## Sn₂Al₃RhY₃ [P6̄2m, #189], (101̄0) slab, d_slab = 18.6 Å
vdW-DF3-opt2 results
remark: doubtful: it includes the strain energy of another functional's geometry
γ_surf: 1.20 J/m2

## RhCsSe₂ [R3m, #160], (112̄0) slab, d_slab = 3.9 Å
SCAN results
remark: doubtful: it includes the strain energy of another functional's geometry
γ_surf: 0.38 J/m2

## BiSnAuPd [P3m1, #156], (112̄0) slab, d_slab = 6.4 Å
SCAN+rVV10 results
remark: doubtful: it includes the strain energy of another functional's geometry
γ_surf: 0.93 J/m2

## AuRu₂Y₃ [P4/mmm, #123], (110) slab, d_slab = 7.2 Å
HISS results
remark: doubtful: it includes the strain energy of another functional's geometry
γ_surf: 1.65 J/m2

## Fe₂La₃B₂N₃ [I4/mmm, #139], (100) slab, d_slab = 7.3 Å
HSE06 results
remark: doubtful: it includes the strain energy of another functional's geometry
γ_surf: 1.33 J/m2

## MnCaF₆ [C2/m, #12], (010) slab, d_slab = 8.6 Å
r²SCAN+rVV10 results
γ_surf: 0.75 J/m2

## Ge₂HfTiO₆ [R3m, #160], (112̄0) slab, d_slab = 8.4 Å
r²SCAN results
γ_surf: 0.76 J/m2

## Pd₇Sc₃ [C2/m, #12], (100) slab, d_slab = 7.0 Å
MACE-MPA-0 (machine-learned potential) results
γ_surf: 1.33 J/m2